First-principles data

crystal; symmetry; functional; result
tetragonal AgIn2Te4; I-4; r2SCAN+rVV10; "ε_1 at 633 nm 8.5; imaginary part of the dielectric function at 633 nm 1.4"
hexagonal Al3BC3; P6_3/mmc; r2SCAN meta-GGA; "number of 3p electrons per aluminum atom in filled states 1.4; number of 2p electrons per boron atom in filled states 2.1; number of 2p electrons per carbon atom in filled states 3.9; occupied C 2p band center relative to the valence band maximum -3.19 eV"
Hg3S2F2; I213; r2SCAN meta-GGA; "ratio of bulk to shear moduli (K/G) 3.83; longitudinal wave velocity 2.50 km/s; transverse sound velocity 1.10 km/s; mean sound velocity v_m 1.24 km/s; Debye temperature (Θ_D) 137 K; minimum lattice thermal conductivity 0.36 W/m-K"
hexagonal UNi2Al3; P6/mmm; r2SCAN meta-GGA; density of states at the Fermi level with spin-orbit coupling 0.50 per eV per atom
monoclinic Y2PdSn3; Cm; r2SCAN meta-GGA; "number of 5p electrons per tin atom in filled states 2.8; centroid of the occupied Sn 5p PDOS (E_F = 0) -2.91 eV"
trigonal NaSrCuF6; P312; r2SCAN meta-GGA; "shortest Cu–F bond length 1.89 Å; shortest Na–F bond length 2.23 Å; shortest Sr–F bond length 2.44 Å"
KTmS2; R-3m; r2SCAN meta-GGA; "absolute value of eQV_zz/h at the sulfur nucleus 0.263 MHz; highest-frequency S NQR line 0.131 MHz"
triclinic C6H16Cl2P2Sn; P-1; r2SCAN+rVV10; "ratio of bulk to shear moduli (K/G) 2.11; longitudinal wave velocity 3.29 km/s; transverse sound velocity 1.77 km/s; mean sound velocity v_m 1.98 km/s; Debye temperature (Θ_D) 266 K; minimum lattice thermal conductivity 0.78 W/m-K"